Calculations on N4 Na1 Nb3 [P6_3/mmc] with r²SCAN yield a maximum local moment m_max of 0.28 Bohr magnetons, a magnetization of 0.00 T and a magnitude of the spin polarisation of the Fermi-level density of states of 0.00 %.

With DD-r2SCANH, we obtain for B2 H1 N1 O1 [C2/m] a calculated band gap of 8.2 eV.

Calculations on Er1 Hf1 N2 [R-3m] with r²SCAN yield a specific surface energy of the easiest face in its most favourable termination of 1.51 J/m2 and a Φ (lowest-energy face, lowest-energy termination) of 1.70 eV.

With a learned potential, quasi-harmonic to first order, on a structure that the potential relaxed and DFT didn't, we obtain for Ni2 Ta1 Te2 [Pnma] an orientationally averaged coefficient of linear thermal expansion α at 300 K from a machine-learned interatomic potential of 8.5 ppm/°C, a mean αL (ML potential, 300–1000 K) of 8.8 ppm/°C, an average Grüneisen parameter at 300 K from a machine-learning potential of 0.56, a (∂P/∂T)_V at 300 K from a machine-learned interatomic potential of 1.11 MPa/K, a linear thermal expansion coefficient along the a axis at 300 K from a machine-learning potential of 9.0 ppm/°C and a linear thermal expansion coefficient along the b axis at 300 K from a machine-learned potential of 8.7 ppm/°C.

Calculations on Cs1 S3 Se3 [P1] with r2SCAN+rVV10 yield a Wulff crystal sphericity of 0.91.

Calculations on Ag1 Cu6 O8 [Fm-3m] with r²SCAN yield an average volume per atom of 13 Å³ per atom.

Calculations on the (301) surface of quadruple perovskite BiMn7O12 [C2/m] with r²SCAN yield a surface energy γ of 1.1 J/m2.

With r2SCAN+rVV10, we obtain for Al2 Bi2 Cd1 Mn4 O16 Pb1 [Pm] a maximum local moment m_max of 2.45 Bohr magnetons, a magnetization of 0.00 T and a min(E_non-FM) − EFM of -6 meV per magnetic atom.

Calculations on Ag1 Ca1 In1 Tl1 [Pmma] (pair: In Tl) with a learned potential yield an energy cost of the most favorable two-atom site exchange from a machine learning interatomic potential, in cells relaxed by that potential and not by DFT of -0.01 eV and a machine-learned potential energy difference, lowest competing ordering minus the given structure, in cells relaxed by that potential and not by DFT (smallest cells, or any size if clearly below that structure) of -4 meV/atom.

Calculations on K16 Mo7 O29 [Pm] with r²SCAN yield a bulk modulus K of 24 GPa.

Calculations on NaSrP [P-62m] with r²SCAN yield a calculated direct band gap of 1.78 eV.

Calculations on Al7 In5 N7 [Cm] with r²SCAN yield a density of 5.13 g/cm3, an E_hull (compound itself excluded from the hull) of 44 meV/atom, an E_coh per atom of 4.88 eV per atom and a total density of states (TDOS) at EF of 0.11 per eV per atom.

Calculations on the (001) surface of Ca1 O4 Si1 Sr1 [P2_1/c] with r²SCAN yield a surface energy γ of 0.9 J/m2.

Calculations on Ga4 Mg9 Ni6 O21 [P-1] with HSE yield an E_form of -2.2 eV per atom.

With r²SCAN, we obtain for an O interstitial in Cs16 K2 O17 Ti4 [P-1] a binding energy for single-O insertion of 1.16 eV, a relaxation volume Ω_rel of an interstitial oxygen atom of 8.8 Å³ and a net spin moment change of the simulation cell after inserting one oxygen atom of 0.00 Bohr magnetons.

Calculations on the (001) surface of Si1 Th1 [I4_1/amd] with r2SCAN+rVV10 yield a vacuum work function of 2.8 eV.

Calculations on Cu2 Ge1 Sc1 Si1 Zr1 [I4mm] with r²SCAN yield a magnetization M of 0.0 μB/atom.

Calculations on Al14 Ga8 Li7 Mg2 Mn1 N31 Sr8 [P1] with r²SCAN yield a bulk modulus K of 128 GPa.

Calculations on Pt4 Sb4 Ti3 [I-42m] with r2SCAN+rVV10 yield a bulk modulus K of 138 GPa.

With r²SCAN, we obtain for Au4 Cu1 Rb1 [Cmmm] a shear modulus of 29 GPa and an elastic modulus (E) of 77 GPa.

With r²SCAN, we obtain for B2 Ca2 Eu1 O6 [C2/c] a calculated band gap of 0.9 eV.

Calculations on In2 Nb3 O6 [P-62m] with a learned potential, on a structure that the potential relaxed and DFT didn't yield a MLIP-relaxed volume (no DFT relaxation) of 13.83 Å³ per atom, an energy of formation ΔEf from a machine-learned interatomic potential at the geometry optimized with that potential rather than DFT of -2.102 eV per atom and a MLIP energy above competing phases (MLIP-relaxed structure, no DFT relaxation) of 163 meV/atom.

Calculations on Si2O3Cl2 [R-3] (temperature: 300, carriers: electrons, doping: 19) with phonons at Γ and the response to a field (r2SCAN+rVV10) yield a static dielectric constant used in AMSET of 3.5 and an effective PO phonon energy ħω_PO of 67 meV.

Calculations on ordered Rb0.4Na0.6LuO2 [R-3m] with r²SCAN yield a bulk modulus K of 96 GPa.